Compound  Space group  Case  Theory  Remark  Result
tetragonal Li2PbSn  No. 123  -  PBE  without LO-TO splitting  maximum zone-center phonon frequency (no LO-TO splitting) 279 1/cm
FeB-type TiSi  Pnma  +2.25% biaxial strain in the (001) plane  r²SCAN  -  density of states within about 0.2 eV of the Fermi energy 0.285 states/eV per atom; energy relative to the unstrained structure 13.97 meV/atom; average in-plane stress (σ_xx + σ_yy)/2 (tensile > 0) 6.776 GPa